Computed values

Within r2SCAN+U, Cs₃NiO₂(O₂) (P-1) is found to have a volume of 26.4 Å³/atom.

Mn₂FeVO₆ (R3) was studied in r2SCAN+U, where its volume equals 10.5 Å³/atom.

Within PBE, Pb3O2(TeO3) (Cmc21) is found to have a volume of 23.9 Å³/atom.

Within PBE, caesium pertechnetate (CsTcO₄) (I4₁/a) is found to have a volume of 22.8 Å³/atom.

Within r2SCAN+rVV10, CsTlF₂ (C2/c) is found to have a volume of 23.7 Å³/atom.

Within r2SCAN, Ir3GaSnS2 (R-3m) is found to have a volume of 17.2 Å³/atom.

LaPdP (P6₃/mmc) was studied in r2SCAN, where its volume equals 21.1 Å³/atom.

Within PBE, Ce₂Co₃Ga (R-3m) is found to have a volume of 15.9 Å³/atom.

Within r2SCAN+rVV10, CoPtS₂Br₂ (R-3m) is found to have a volume of 21.5 Å³/atom.

Within HSE06, BaLu2MgO5 (Immm) is found to have a volume of 13.2 Å³/atom.

Within PBE, Ba₂MnSbO₆ (I4/mmm) is found to have a volume of 13.8 Å³/atom.

Rb₂PdTe (Cmcm) was studied in HSE06, where its volume equals 35.6 Å³/atom.